Computed values

Formula & Case & Method & Remark & Result \\
\hline
amorphous SiO2 with 4.1 OH per nm² & reaction O-H* + O-WCl4* → (O)2WCl3* + HCl (later ligand exchange; following O-H* + WCl5 → O-WCl4* + HCl; the grafted W is bonded to one O and one OH of the surface), 1.45 nm² cell & r2SCAN+rVV10 & this method missed its lab check on barriers; a higher saddle may lie on the way; a lower path may exist; one patch of a glass that a learned potential made & barrier height 0.68 eV; activation energy of the reverse reaction starting from the adsorbed products 0.03 eV; energetic span of the reaction path, desorption included (largest rise from any state to a later one) 1.07 eV \\
H-terminated Si(111) (one H per surface Si atom) & etch step (*Si)SiH2(OH) + H2O(g) → *SiH + SiH2(OH)2(g) (H2O breaking the last Si-Si back bond), periodic slab with a lateral area of 1.15 nm² & HSE06-D3(BJ)//r2SCAN+rVV10 & r2SCAN+rVV10 missed its lab check on barriers & intrinsic activation barrier (referenced to the adsorbed reactants) 1.38 eV; transition-state energy relative to the separated reactants 1.01 eV; reverse barrier height measured from the adsorbed product state 1.81 eV \\
amorphous Si3N4 with 4.3 NH2 and 4.3 NH per nm² & reaction N-H* + Hf(OtBu)4 → N-Hf(OtBu)3* + tBuOH (Hf(OtBu)4 = tetrakis(tert-butoxo)hafnium) at a full inhibitor layer of acetylacetone (enol) (bound by Hacac + NH2* → C5H7O2* + NH3; 3.4 per nm²), 1.16 nm² cell & ωB97M-V//r2SCAN+rVV10 & not checked against measurements; crowded by its periodic images; from a constrained structure, not a true saddle; its edge-sharing tetrahedra may be unusually reactive; one patch of a glass that a learned potential made; other bonds change too; the slab has a lower form & ΔE‡ (from the adsorbed state) 7.88 eV \\
a-Al2O3 slab with 7.2 surface OH per nm² & reaction O-H* + Ru(EtCp)2 → O-Ru(EtCp)* + EtCpH (Ru(EtCp)2 = bis(ethylcyclopentadienyl)ruthenium) at a full inhibitor layer of aniline (bound by aniline + OH* → C6H6N* + H2O; 4.5 per nm²), less one molecule per cell,, lateral cell area: 1.11 nm² & HSE06-D3(BJ)//r2SCAN+rVV10 & not checked against measurements; a surface atom is drawn up, over an unknown barrier; crowded by its periodic images; from a constrained structure, not a true saddle; one patch of a glass that a learned potential made; the slab has a lower form & ΔE‡ (from the adsorbed state) 5.06 eV \\
otherwise clean, 2×1-reconstructed (001) face of silicon with rebonded steps of type SB & reaction Cl* + H* → HCl(g) (recombinative desorption) at two neighbouring rebonded atoms at a step's foot (Ge-Cl and Ge-H), 4.73 nm² slab cell & HSE06-D3(BJ)//r2SCAN+rVV10 & r2SCAN+rVV10 missed its lab check on barriers; a structure isn't fully relaxed; no saddle was found; the steps were kept buckled, though a level form with spins is lower in some methods & barrier height 2.08 eV \\
hydrogen-passivated silicon (001) 2×1 surface with one buried P atom just under the reaction site & reaction SiCl2(g) + H* → SiHCl2* (insertion in a surface bond) at a surface Si atom, 2.36 nm² slab cell & RPBE//r2SCAN+rVV10 & not checked against measurements; a barrierless path may exist; its electronic state is in doubt; other bonds change too & energy barrier measured from the start of the path 0.41 eV; transition-state energy relative to the separated reactants 0.10 eV; backward reaction barrier 1.10 eV \\
H-covered 4H-SiC(0001) with bilayer steps & reaction CH3(g) + H* → CH4(g) (abstraction by a radical) at a surface C atom at a step's edge, 2.62 nm² cell & r2SCAN+rVV10 & this method missed its lab check on barriers & transition-state energy relative to the adsorbed state 0.44 eV; transition-state energy relative to the separated reactants 0.28 eV; activation energy of the reverse reaction starting from the adsorbed products 0.68 eV; energetic span of the reaction path, desorption included (largest rise from any state to a later one) 0.44 eV \\
clean Si(001)-(2×1) with one top-layer Ga neighbour that is not bonded to the reaction site, at the nearest like site & reaction SiH3CH3(g) → SiH2CH3* + H* (dissociative adsorption) at the two atoms of one dimer (bare Si and bare Si), 2.36 nm² slab cell & rev-vdW-DF2//r2SCAN+rVV10 & r2SCAN+rVV10 missed its lab check on barriers & transition-state energy relative to the adsorbed state 0.32 eV; transition-state energy relative to the separated reactants -0.13 eV; backward reaction barrier 2.03 eV \\
Ge(110), with one H on each top Ge atom & etch step (*Ge)(*GeH)2GeH + H2O(g) → (*GeH)2GeH(OH) + *GeH (H2O breaking the Ge-Ge back bond), 1.36 nm² cell & RPBE//r2SCAN+rVV10 & r2SCAN+rVV10 missed its lab check on barriers; a higher saddle may lie on the way; the saddle covers only a later part of the step & intrinsic activation barrier (referenced to the adsorbed reactants) 1.46 eV; transition-state energy relative to the separated reactants 1.50 eV; effective barrier (largest energy rise from an earlier to a later state along the pathway) 1.50 eV \\